| compound | space group | case | functional | remark | result |
|---|---|---|---|---|---|
| a-In-Ga-Zn-O (In:Ga:Zn = 1:3:6) containing an H_i defect | - | 154-atom model no. 1, E_F = E_CBM, chemical potential from ½H2 | HSE06 | a learned potential made the glass; the activation energy is too high, to judge by measurements | formation energy of the most stable site plus percolation barrier for migration, charge +1 0.35 eV |
| a-Al2O3/a-InGaZnO4 stack | - | Fe on Ga's site with added H (charge +1; spin moment 5 μB; 1.6 Å into the amorphous InGaZnO4 from the interface; nearest its centre are Zn at 1.5 Å, O at 1.6 Å and O at 2.0 Å) in a stack | PBEsol on HSE06 geometries | atoms' shifts narrowly missed their lab check; one small model of the interface | defect-induced initial-state Ga 2p core-level shift for one atom 2.7 Å from the defect center 0.25 eV; defect-induced initial-state Ga 2p core-level shift for one atom 3.1 Å from the defect center 0.61 eV; defect-induced initial-state Al 2p core-level shift for one atom 3.8 Å from the defect center 0.38 eV; defect-induced initial-state O 1s core-level shift for one atom 3.8 Å from the defect center 0.30 eV; defect-induced ΔE_B(O 1s) (initial state, one atom 3.9 Å from the defect center, lower of 2 distinct values there) 0.31 eV; change in O 1s binding energy on introducing the defect (initial-state model, single atom, higher in value of 2 kinds of site 3.9 Å from the defect centre) 0.67 eV |
| dissociation of adsorbed CH3CH2I into adsorbed C2H5 and I on CH2CHCH2-precovered Ir(111) (2.9 CH2CHCH2 per nm²) | - | slab cell with a surface area of 1.03 nm² | harmonic transition-state theory on r2SCAN+rVV10//rev-vdW-DF2 | the same calculation in rev-vdW-DF2 missed its lab check on clean surfaces' barriers; the program warned about an electronic state; the layer rearranges into a higher form than its reference, and a lower one may exist | log10 k_fwd (s⁻¹) at 200 °C 8.8; log10 k_fwd (s⁻¹) at 300 °C 9.6; log10 k_fwd (s⁻¹) at 400 °C 10.2; common logarithm of the rate constant of the back reaction in s⁻¹ per site, at 300 °C and unit coverages -3.1 |
| WF6 on N(CH3)2-precovered (3.2 nm⁻²) Si-terminated tetragonal WSi2(112) | - | slab cell with a surface area of 1.24 nm² | rev-vdW-DF2 | - | shortest adsorbate-to-substrate F–Si bond distance 1.77 Å; longest W-F bond length in the adsorbate 2.21 Å |
| Zn at the coincidence interface of Rh(111) with Ta-terminated WC-type TaN(0001) | - | one solute atom per 1.00 nm², matched at 16:13 surface cells, rotated by 13.9°, TaN strained by 1.5% and 1.5% | PBEsol | not checked against measurements; an idealized interface, with no sites tried inside the TaN | E_seg at the most favorable segregation site, relative to a substitutional site in bulk Rh (negative if bound) -0.17 eV |
| Pca2₁ Hf0.25Zr0.75O2 with 6.25% Ca on cation sites, compensated by vacancies on 3.12% of O sites | - | fully relaxed, single Zr23Hf7Ca2O62 SQS | r2SCAN+rVV10 | not checked against measurements | Hill-averaged bulk modulus 205 GPa; shear modulus (Voigt–Reuss–Hill average) 97 GPa |
| gas-phase dissociation Mo(acac)3 → Mo(acac)2 + acac | - | acac: acetylacetonato | PBE0-D3(BJ)//ωB97X-D3(BJ) | not checked against measurements | bond strength (BDE, 0 K) 3.96 eV |
| non-crystalline In–Ga–Zn oxide with [In]:[Ga]:[Zn] = 2:3:1 | - | O atom (bonded to 2 In, 1 Ga and 1 Zn; to 2 In and 1 Ga without the defect; 1.69 Å from the defect) at an O vacancy holding one H (charge -1; as H on metal; the missing O was bonded to 2 In, 1 Ga and 1 Zn; nearest metals In at 2.1 Å, Zn at 2.1 Å, Ga at 2.3 Å, In at 2.9 Å and Ga at 3.4 Å) | HSE06 on r2SCAN geometries | such values missed their lab check; a learned potential made the glass; it may ionize in a larger cell; metals trap two of the electrons, and in HSE06 such forms are almost never as stable as charge +1 | ¹⁷O quadrupole coupling C_Q (eQV_zz/h) 3.73 MHz |
| wurtzite AlN | - | S_N–Li_Al center, charge 0, spin 1/2, about Cs symmetry, nucleus: Al with 4 N at 1.89 to 1.90 Å, 2.82 Å from the atom with the most spin | HSE06 | - | ²⁷Al C_Q 1.56 MHz; asymmetry of the EFG tensor 0.15; ∫(ρ↑ − ρ↓) dV over the atom's Voronoi cell -0.003 electrons; PAW-sphere s spin population of the atom 0.001 electrons; atomic p spin population ρ_p (PAW sphere) -0.002 electrons; integrated d spin density inside the atomic PAW sphere -0.001 electrons |
| Cu substituting for Si at the coincidence CoSi2–w-AlN interface (Si-terminated CoSi2(111), N-terminated AlN(000-1)) | - | area per solute 1.10 nm², supercell with 9:13 surface cells, rotation angle 13.9°, in-plane strains in AlN of 0.7% and 0.7% | RPBE | not checked against measurements; an idealized interface, with no sites tried inside the AlN | minimum segregation energy over all sites, relative to a substitutional site in bulk CoSi2 (negative if bound) -1.16 eV |
| [Sn(C5H7O2)(OH)(H2O)] in aqueous solution | - | seesaw, singlet, ligand bound by 2 carbonyl O; ligand, in any protonation state: acetylacetonate | B3LYP-D4/C-PCM with 12 explicit outer waters | - | average bond distance between Sn and the ligand's carbonyl O 2.266 Å; average tin–hydroxide bond distance 2.092 Å; mean Sn–O(aqua) distance 2.761 Å; hydrogen-bond number N_HB (donor: solute, acceptor: outer waters) 3; total number of HBs accepted from the outer solvating waters 5 |
| bare tetragonal SrTiO3(001), TiO2-ended | - | ordered monolayer of the sulfonic acid C4H10O3S (R-SO3H → RSO3* + H*, R = butyl, H* on a surface anion), 2-molecule cell, 2.2 molecules/nm² | BEEF-vdW on rev-vdW-DF2 geometries | this kind of calculation missed its lab check; such changes were mostly too negative | coating-induced work function change Δφ from the vacuum level shift under flat-band conditions -0.04 eV |
| additional cobalt atom in the amorphous La2Hf2O7 matrix | - | q = 0 e, averaged over the simulation cells | r2SCAN | a learned potential made the glass | Q_Bader(Co) at the saddle point of the migration path 0.33 e; total spin moment at the transition state (TS) of the hop 1 μB; nearest-neighbor distance of Co at the transition state of migration 1.96 Å; distortion energy of the amorphous matrix at the saddle point for migration 0.75 eV |
| alpha-Bi2Te3 | - | Ru_i | HSE06 | a lower state may be missing; spin-orbit coupling matters here, and is left out; less sure for a partly filled d or f shell; a charge may not be stable; this method missed its lab check | (+1/+2) double donor level above the valence band 0.60 eV; (+1/+2) double donor level below the conduction band 0.27 eV; (0/+1) donor level above the valence band 0.73 eV; (0/+1) donor level below the conduction band 0.13 eV; (-2/0) transition level above the valence band 0.81 eV; (-2/0) transition level below the conduction band 0.06 eV |
| TaN | P-62m | Ir migration by the vacancy mechanism, on Ta's site, paired with a vacancy of Ta | r2SCAN | not checked against measurements; activation energies built on it missed their lab check | migration energy along [001] 3.50 eV; upper bound on the migration barrier for three-dimensional diffusion 4.82 eV; highest transition-state energy among the impurity hops, referenced to the ground-state impurity–vacancy complex 1.42 eV |
| gallium zinc oxide (amorphous, 1 Ga per 1 Zn) | - | O atom (bonded to 1 Ga and 2 Zn; to 2 Ga and 1 Zn without the defect; 2.36 Å from the defect) at interstitial H (charge -1; as a hydroxyl; nearest metals Ga at 2.5 Å, Zn at 2.6 Å, Zn at 2.8 Å, Zn at 2.8 Å and Ga at 3.1 Å) | HSE06 on r2SCAN geometries | such values missed their lab check; a learned potential made the glass; metals trap two of the electrons; includes a lasting rearrangement of the glass | ¹⁷O quadrupole coupling C_Q (eQV_zz/h) 4.85 MHz |
| HF2⁻-mediated Ga–N bond scission in the GaN model cluster GaCl2(H2O)-NHGa(OH)2(H2O) in water | - | pathway with the entering group first bound to the metal, at 1 M etchant with 3 more explicit waters | LC-ωPBE-D3(BJ)/SMD//B3LYP-D4 | this method missed its lab check; includes the metal's uptake of water; the metal may hold too few waters; forms with a further bridge, which can be much lower, were left out | free energy of the pre-reaction complex with respect to the isolated reactants at 25 °C 0.6 kJ/mol; free energy of the Ga–F bond-forming transition state TS1 relative to the isolated reactants at 25 °C 26.4 kJ/mol; relative Gibbs energy of intermediate 1 (bond intact, new group other than H2O on the metal center, 25 °C, separated reactants = 0) 1.5 kJ/mol; free energy of the second transition state (Ga-F bond formation with 2 hydrogen transfers) with respect to the isolated reactants at 25 °C 15.3 kJ/mol; ΔG of the second intermediate vs. separated reactants (bond intact, new ligand other than H2O on the metal, 25 °C) -6.0 kJ/mol; relative Gibbs energy of TS3 (Ga-N scission, 25 °C, separated reactants = 0) 47.7 kJ/mol |
| individual Co adatom on Cu(110) at +3% (tensile) in-plane biaxial strain | - | - | transition-state theory on r2SCAN+rVV10 | not checked against measurements; the adatom is metastable, as it's lower once it enters or rearranges the surface | single-path hopping rate in the second most favorable direction at 25 °C 4.3e-12 s⁻¹; single-path hopping rate in the second most favorable direction at 100 °C 2.7e-07 s⁻¹; single-path hopping rate in the second most favorable direction at 250 °C 0.077 s⁻¹; single-path hopping rate in the second most favorable direction at 400 °C 82 s⁻¹ |
| 4H-SiC | P63mc | defect pair of vanadium replacing Si and S replacing C, 4H polytype, charge +1, spin 1, on the quasi-cubic site of C and the quasi-cubic site of Si, about C3v symmetry, nucleus: V with 4 C at 1.98 to 2.48 Å and 1 S at 2.31 Å, part of the defect and with the most spin | HSE06 | transition-metal guests' couplings missed their lab check; the orbital term is left out, and may be large | isotropic ⁵¹V hyperfine coupling constant -94.5 MHz; vanadium-51 axial hyperfine parameter b (with A∥ = a + 2b) 41.4 MHz |
| ordered Mg0.125Zn0.875Se | F-43m | H_i, ordered alloy | HSE06 | a lower state may be missing; the host's gap may be too narrow | (-1/+1) transition level above the valence band 1.71 eV; (-1/+1) transition level below the conduction band 0.79 eV |
| orthorhombic Sb2S3 | - | Ta_i | G0W0@r2SCAN + r2SCAN+rVV10 relaxation energies | a lower state may be missing; spin-orbit coupling matters here, and is left out; less sure for a partly filled d or f shell; not converged with the cell's size; not checked against measurements | (+1/+3) transition level above the valence band 1.12 eV; (-1/+1) transition level above the valence band 1.35 eV |
| indium gallium oxide (amorphous, 2 In per 1 Ga) | - | In atom (with a share of the trapped electrons; neighbours O at 2.18, 2.20, 2.23 and 2.27 Å; nearest metal Ga at 2.64 Å; 2.55 Å from the defect) at interstitial H (charge -1; as a hydroxyl; nearest metals In at 2.6 Å, In at 2.8 Å, In at 2.8 Å, In at 2.8 Å and Ga at 2.8 Å) | r2SCAN ΔSCF | not checked against measurements; a learned potential made the glass; metals trap two of the electrons, and in HSE06 such forms are almost never as stable as charge +1; includes a lasting rearrangement of the glass; without the cell's charged background, about 0.2 eV higher per unit of positive charge | In 3d core-level shift (CLS) from the mean In binding energy in the pristine film 0.11 eV |
| Ge(100)-(2×1) with one SH and one H on each dimer, all SH on the same side of the dimer row | - | etch step (*Ge)2(*GeH)Ge(SH) + HBr(g) → (*Ge)2GeBr(SH) + *GeH2 (HBr breaking the Ge-Ge dimer bond), Ge site with initial Ge–S 2.26 Å and Ge–Ge 2.45/2.46/2.50 Å, 1.28 nm² cell | r2SCAN+rVV10 | - | ZPE(TS) − ZPE(adsorbed state) -0.07 eV; ZPE(TS) − ZPE(separated reactants) -0.03 eV; zero-point correction to the adsorption energy before reaction 0.04 eV; zero-point correction to ΔE_r, infinitely separated reactants to product 0.06 eV |
| alpha-Al2O3 | - | N_O–F_O center, charge +1, spin 1/2, about C1 symmetry, nucleus: O with 4 Al at 1.85 to 2.02 Å, 2.64 Å from the atom with the most spin | r2SCAN on HSE06 geometries | in a test radical the isotropic part was over 25% off the all-electron value | isotropic hyperfine parameter a for ¹⁷O -15.7 MHz; ¹⁷O dipolar hyperfine coupling T (A∥ = a_iso + 2T) -7.49 MHz |